Computed values

tetragonal HgZn<sub>2</sub>SSe<sub>2</sub> (I-4m2) by AM05 -> formation enthalpy -0.51 eV per atom
monoclinic SnSe<sub>5</sub> (C2/m), 2D slab, thickness 1 layer by rVV10 -> formation enthalpy 0.05 eV per atom
hexagonal LaAuSi (P-6m2) by PET-OMat-S (machine-learned potential) -> formation enthalpy -0.86 eV per atom
monoclinic Pb<sub>6</sub>S<sub>2</sub>SeTe<sub>3</sub> (C2/m) by PET-MAD-S 1.6 (machine-learned potential) -> formation enthalpy -0.59 eV per atom
monoclinic Cu<sub>2</sub>TiTe<sub>3</sub> (P2<sub>1</sub>/m), 2D slab, thickness 1 layer by SevenNet-0 (machine-learned potential) (remark: doubtful: it includes the strain energy of another functional's geometry) -> formation enthalpy -0.45 eV per atom
tetragonal Y<sub>2</sub>Co<sub>2</sub>In (P4/mbm) by PET-OMat-S (machine-learned potential) -> formation enthalpy -0.30 eV per atom
monoclinic Ge<sub>3</sub>Si<sub>2</sub>C (Cm) by r²SCAN -> formation enthalpy 0.26 eV per atom
Mn3Rh2Pt (P-3m1) by HSE06 (remark: doubtful: it includes the strain energy of another functional's geometry) -> formation enthalpy -0.62 eV per atom